rev-vdW-DF2 gives CH3CH(CH3)O/Mo(110) a net Bader charge on the adsorbate of -0.64 e, a work function change on adsorption (one adsorbate per 1.12 nm²) of -0.69 eV and a highest harmonic wavenumber of the adsorbate of 3015 cm-1. rev-vdW-DF2 gives H2 on F-precovered Ir(111) (13.6 F/nm²) (slab cell with a surface area of 1.03 nm²) a net Bader charge on the adsorbate of 0.20 e, a work function change on adsorption of -0.20 eV and a highest harmonic wavenumber of the adsorbate of 2603 cm-1. r2SCAN+rVV10 predicts that Cl adatom on clean NiAl(110) (1.08/nm² coverage) has a net Bader charge on the adsorbate of -0.73 e, a work function change on adsorption of -0.05 eV and a magnitude of the adsorbate's Hirshfeld spin moment of 0.00 μB. rev-vdW-DF2 predicts that cyclo[C(CH3)CH2CH2CHCH] adsorbed on Sc/Si-terminated ScSi(010) (axes c < a < b) (remark: the program warned about an electronic state) has a net Bader charge on the adsorbate of -0.71 e, a work function change on adsorption (one adsorbate per 1.16 nm²) of -0.06 eV and a highest harmonic wavenumber of the adsorbate of 3018 cm-1. r2SCAN+rVV10 gives amorphous HfO2 bearing 6.7 OH per nm², with adsorbed H2S (molecular adsorption, coverage 0.84 nm⁻²) (remark: one small patch, and a learned potential made the glass) a net Bader charge on the adsorbate of 0.03 e and a vacuum level shift on adsorption of 0.01 eV. rev-vdW-DF2 predicts that CH3CH2CHC adsorbed on Si/Ti-terminated C54-TiSi2(131) (axes a < b < c) has a net Bader charge on the adsorbate of -1.65 e, a work function change on adsorption (one adsorbate per 1.11 nm²) of -0.47 eV and a highest harmonic wavenumber of the adsorbate of 2989 cm-1. r2SCAN+rVV10 predicts that CF2/Cu(111), clean surface (molecular adsorption, coverage 1.14 nm⁻²) has a net Bader charge on the adsorbate of -0.39 e and a work function change on adsorption of 0.09 eV. rev-vdW-DF2 predicts that Sc(cyclo[CCHCHCHCH]) adsorbed on Al/Sc-terminated Al3Sc(111) has a net Bader charge on the adsorbate of -0.14 e, a work function change on adsorption (one adsorbate per 1.16 nm²) of -0.85 eV and a highest harmonic wavenumber of the adsorbate of 3127 cm-1. rev-vdW-DF2 gives SiClF2* on Si-terminated NbSi2(10-12) a net Bader charge on the adsorbate of -0.53 e, a work function change on adsorption (one adsorbate per 1.53 nm²) of 0.36 eV and a highest harmonic wavenumber of the adsorbate of 821 cm-1. r2SCAN+rVV10 gives O2 adsorbed on bare wurtzite ZnO(10-10) (coverage 0.75 per nm², intact) a net Bader charge on the adsorbate of -0.02 e, a vacuum level shift on adsorption of -0.13 eV and a magnitude of the adsorbate's Hirshfeld spin moment of 1.94 μB. rev-vdW-DF2 gives Al(C2H5)Cl(ads) on Al-terminated CuAl2(001), θ phase a net Bader charge on the adsorbate of 0.05 e, a work function change on adsorption (one adsorbate per 1.46 nm²) of 0.14 eV and a highest harmonic wavenumber of the adsorbate of 2973 cm-1. rev-vdW-DF2 predicts that CCHC/Rh(211) has a net Bader charge on the adsorbate of -0.64 e, a work function change on adsorption (one adsorbate per 1.07 nm²) of -0.17 eV and a highest harmonic wavenumber of the adsorbate of 3021 cm-1. r2SCAN+rVV10 gives Zr(NMe2)4 adsorbed on Si0.5Ge0.5(100), with OH on each dimer's Si and H on its Ge, on alternate sides of the row (molecular adsorption, coverage 0.82 nm⁻²) (remark: one random arrangement of the alloy; at best metastable, as a reacted form is lower in r2SCAN+rVV10) a net Bader charge on the adsorbate of -0.02 e and a vacuum level shift on adsorption of -0.57 eV. r2SCAN+rVV10 gives (2,4-dimethylpentadienyl)(ethylcyclopentadienyl)ruthenium adsorbed on Ru(0001), with a quarter layer of O in hcp hollows (2×2) (coverage 0.99 per nm², intact) a net Bader charge on the adsorbate of 0.24 e and a work function change on adsorption of -1.93 eV. r2SCAN+rVV10 gives ClF3 adsorbed on germanium (100)-(2×1) terminated with one H per dimer atom (molecular adsorption, coverage 0.78 nm⁻²) (remark: at best metastable, as a reacted form is lower in r2SCAN+rVV10) a net Bader charge on the adsorbate of -0.48 e and a vacuum level shift on adsorption of 0.80 eV. rev-vdW-DF2 gives atomic hydrogen on the silicon-terminated (112) face of tetragonal MoSi2 precovered with fluorine at 9.7 atoms/nm² (slab cell with a surface area of 1.24 nm²) (remark: the surface itself rearranges; may include a further rebuilding of the surface) a net Bader charge on the adsorbate of -0.60 e, a work function change on adsorption of 0.06 eV and a highest harmonic wavenumber of the adsorbate of 1696 cm-1.